Simulation summary

Br adsorbed on clean Ru(10-10), coverage 6.5 nm⁻², 0.92 nm² cell
functional: r2SCAN+rVV10
remark: r2SCAN+rVV10's magnetism here may be an artefact
mean net atomic charge (Bader) before modification, surface Ru that gains 1 added Br neighbors: -0.04 e
⟨q_Bader⟩ after modification, surface Ru coordinated by 1 added Br: 0.12 e
initial mean bond distance to back-bonded Ru neighbours, intact bonds, for surface Ru that takes up 1 added Br: 2.635 angstrom
average backbond length to Ru after the modification for surface Ru bound to 1 of the added Br (intact backbonds only): 2.636 angstrom

Cl adsorbed on clean GaAs(110), coverage 17.7 nm⁻², 1.35 nm² cell
functional: r2SCAN+rVV10
remark: a rebuilt layer, which a real surface needn't reach
⟨q_Bader⟩ before modification, lifted surface Ga bonded to 4 added Cl: 0.69 e
mean q_Bader(Ga) after modification, lifted surface Ga bonded to 4 added Cl atoms: 1.65 e

(010) surface of α-MoO3 with 10.8 HCl per nm² adsorbed on the clean surface, 1.29 nm² cell
functional: r2SCAN+rVV10
remark: a rebuilt layer, which a real surface needn't reach; the slab may be too thin
⟨q_Bader⟩ before modification, lifted surface Mo bonded to 3 added Cl: 2.80 e
mean q_Bader(Mo) after modification, lifted surface Mo bonded to 3 added Cl atoms: 2.57 e
mean bond length before surface treatment for the retained back bonds to oxygen of a lifted surface molybdenum atom binding 3 added Cl: 2.036 angstrom
average length of the intact Mo–O back bonds after surface modification (lifted surface Mo bonded to 3 added Cl): 1.967 angstrom

hydroxylated MgO(111) with 6.6 of its 13.1 bridging OH groups per nm² replaced by F, 0.92 nm² cell
functional: r2SCAN+rVV10
mean net atomic charge (Bader) before modification, surface Mg that gains 1 added F neighbors: 1.75 e
⟨q_Bader⟩ after modification, surface Mg coordinated by 1 added F: 1.75 e
mean Mg–O back-bond length before modification, for back bonds that stay intact, surface Mg bonded to 1 of the added F: 2.067 angstrom
average length of the unbroken Mg–O back bonds after surface modification, for surface Mg atoms with 1 added F attached: 2.069 angstrom

Cl adsorbed on clean GaN(10-10), coverage 2.0 nm⁻², 0.99 nm² cell
functional: r2SCAN+rVV10
mean net atomic charge (Bader) before modification, surface Ga that gains 1 added Cl neighbors: 1.55 e
⟨q_Bader⟩ after modification, surface Ga coordinated by 1 added Cl: 1.69 e
mean Ga–N back-bond length before modification, for back bonds that stay intact, surface Ga bonded to 1 of the added Cl: 1.867 angstrom
average length of the unbroken Ga–N back bonds after surface modification, for surface Ga atoms with 1 added Cl attached: 1.933 angstrom

F adsorbed on clean Rh(100), coverage 27.9 nm⁻², 1.15 nm² cell
functional: r2SCAN+rVV10
remark: a rebuilt layer, which a real surface needn't reach; its electronic state is in doubt; r2SCAN+rVV10's magnetism here may be an artefact
⟨q_Bader⟩ before modification, lifted surface Rh bonded to 6 added F: -0.04 e
mean q_Bader(Rh) after modification, lifted surface Rh bonded to 6 added F atoms: 1.65 e
average length of the intact Rh–Rh back bonds before surface modification, for a lifted surface Rh that binds 6 added F: 2.678 angstrom
post-modification mean bond distance of intact back bonds to Rh for lifted surface Rh coordinated by 6 added F: 2.866 angstrom

rearranged form of bare C54-TiSi2(001), after adsorbing 7.7 Br per nm², 1.57 nm² cell
functional: r2SCAN+rVV10
remark: a rebuilt layer, which a real surface needn't reach
⟨q_Bader⟩ before modification, lifted surface Ti bonded to 4 added Br: 1.20 e
mean q_Bader(Ti) after modification, lifted surface Ti bonded to 4 added Br atoms: 1.62 e
mean bond length before surface treatment for the retained back bonds to silicon of a lifted surface titanium atom binding 4 added Br: 2.591 angstrom
average length of the intact Ti–Si back bonds after surface modification (lifted surface Ti bonded to 4 added Br): 2.603 angstrom

H adsorbed on clean Ag(111), coverage 27.8 nm⁻², 0.86 nm² cell
functional: r2SCAN+rVV10
remark: a rebuilt layer, which a real surface needn't reach
mean net atomic charge (Bader) before modification, surface Ag that gains 3 added H neighbors: 0.02 e
⟨q_Bader⟩ after modification, surface Ag coordinated by 3 added H: 0.19 e
initial mean bond distance to back-bonded Ag neighbours, intact bonds, for surface Ag that takes up 3 added H: 2.880 angstrom
average backbond length to Ag after the modification for surface Ag bound to 3 of the added H (intact backbonds only): 2.896 angstrom

initially bare 4H-SiC(11-20) after adsorption of 7.5 Br per nm², 1.07 nm² cell
functional: r2SCAN+rVV10
mean net atomic charge (Bader) before modification, surface Si that gains 1 added Br neighbors: 2.75 e
⟨q_Bader⟩ after modification, surface Si coordinated by 1 added Br: 2.89 e
mean Si–C back-bond length before modification, for back bonds that stay intact, surface Si bonded to 1 of the added Br: 1.792 angstrom
average length of the unbroken Si–C back bonds after surface modification, for surface Si atoms with 1 added Br attached: 1.849 angstrom

Br adsorbed on clean Pd(111), coverage 15.3 nm⁻², 0.79 nm² cell
functional: r2SCAN+rVV10
remark: a rebuilt layer, which a real surface needn't reach; its electronic state is in doubt; r2SCAN+rVV10's magnetism here may be an artefact
mean net atomic charge (Bader) before modification, surface Pd that gains 2 added Br neighbors: -0.04 e
⟨q_Bader⟩ after modification, surface Pd coordinated by 2 added Br: 0.15 e
initial mean bond distance to back-bonded Pd neighbours, intact bonds, for surface Pd that takes up 2 added Br: 2.755 angstrom
average backbond length to Pd after the modification for surface Pd bound to 2 of the added Br (intact backbonds only): 2.770 angstrom

initially bare rutile GeO2(110), after replacing 5.6 O per nm² by S, 1.07 nm² cell
functional: r2SCAN+rVV10
remark: a rebuilt layer, which a real surface needn't reach; sensitive to the slab's thickness
mean net atomic charge (Bader) before modification, surface Ge that gains 1 added S neighbors: 2.54 e
⟨q_Bader⟩ after modification, surface Ge coordinated by 1 added S: 2.32 e
mean Ge–O back-bond length before modification, for back bonds that stay intact, surface Ge bonded to 1 of the added S: 1.893 angstrom
average length of the unbroken Ge–O back bonds after surface modification, for surface Ge atoms with 1 added S attached: 1.889 angstrom

amorphous Si2N2O slab with 1.7 NH2, 3.4 OH and 3.4 NH per square nanometre, after adsorbing 3.4 HF per square nanometre, 1.18 nm² cell
functional: r2SCAN+rVV10
remark: a rebuilt layer, which a real surface needn't reach; one patch of a glass that a learned potential made; the starting surface has a lower form
mean net atomic charge (Bader) before modification, surface Si that gains 1 added F neighbors: 3.28 e
⟨q_Bader⟩ after modification, surface Si coordinated by 1 added F: 3.31 e
mean length of the intact back bonds to N, O before the modification (surface Si bonded to 1 F of the added atoms): 1.697 Å
mean length of the intact back bonds to N, O after the modification (surface Si bonded to 1 F of the added atoms): 1.676 Å